Task: estimate the DFT (PBEsol) result for W self-diffusion along the Σ19 (116)[1-10] symmetric tilt grain boundary in bcc W (remark: the same calculation in r2SCAN missed its lab check).
Answer: migration activation energy of W monovacancies along [1-10] 1.04 eV, migration activation energy of W monovacancies along [33-1] 1.18 eV and diffusion barrier of the W self-interstitial along [1-10] 1.27 eV